Calculated properties

Na2Li2B2O5 in Cmcm, (001) surface, ending in half a plane of Na over Li, from the bulk band edges
functional: DFT-r2SCAN
IP: 4.18 eV